Calculations on the Al_Si–C_i pair in Si (charge 0, spin 1/2, about C2v symmetry, nucleus: Si with 4 Si at 2.35 to 2.36 Å, 8.95 Å from the atom with the most spin, mean of 4 alike) with r2SCAN on HSE06 geometries (remark: rough, as it's sensitive to the k-mesh; the isotropic part lacks core polarization) yield a Si-29 contact hyperfine constant of -5.01 MHz and an anisotropic part b of the silicon-29 hyperfine interaction (where A∥ = a + 2b) of -0.25 MHz.